The (110) surface plane of cubic Co4 Ga3 Ge1 (Im-3m) was studied in r2SCAN meta-GGA, where its surface energy σ equals 1.35 J m-2.